We ran HSE06 on Ag2ZnF4 in I4/mmm and found that its crystallographic density Dx is 5.916 g cm⁻³, its nearest-neighbor distance averaged over all atoms is 2.098 Å, its cell length a is 4.047 Å, its unit-cell parameter c is 12.24 Å and its avg. NN distance at the Ag site (9 neighbors) is 2.736 Å.